DFT results

formula; space group; functional; result
lanthanum polonide; Fm-3m, no. 225; r2SCAN meta-GGA; D_calc 7.867 g/cm³
Mn2CoPt; P4/mmm, no. 123; PBEsol+DMFT; theoretical energy band gap 0.00 eV
Au2SbSe; R-3m, no. 166; DFT (PBEsol); heat of formation -0.03 eV/atom
Rb2ZrClBr5; I4mm; r2SCAN meta-GGA; heat of formation -2.04 eV/atom